First-principles data

1. Al3Ga2As3Sb2 in I-4m2: DFT-LDA hole effective mass (harmonic mean over directions) 0.131 m₀
2. Sn2PdRh3La2 in P3m1, indium substitutional on tin (next to 3 Pd and 3 Rh), substituted fraction x = 1/8: OFR2 (remark: doubtful: it includes the strain energy of another functional's geometry) energy of substitution 0.34 eV
3. LuKO2 in R-3m, neutral lutetium-on-potassium antisite defect, 28-atom supercell, referenced to the pure elements: r2SCAN meta-GGA defect formation enthalpy ΔH_f 2.65 eV
4. AlGa2InAs4 in I-4, neutral gallium-on-aluminum antisite defect, 32-atom supercell, referenced to the pure elements: r2SCAN meta-GGA defect formation enthalpy ΔH_f 0.36 eV